Crystal & Symmetry & System & Functional & Result \\
\hline
tetragonal K$_{2}$SrSnSe$_{4}$ & I$\bar{4}$2m & - & HSE06+D3 & volume 27.9 Å³ per atom \\
orthorhombic Sc$_{3}$Se & Pnma & (110)-oriented surface & r2SCAN meta-GGA & work function 3.25 eV \\
monoclinic lutetium vanadate & C2/m & - & HSE06 hybrid DFT & formation energy -3.03 eV per atom \\
Cu2CdGeTe2Se2 & C2 & - & r2SCAN+rVV10 & bulk modulus 60 GPa \\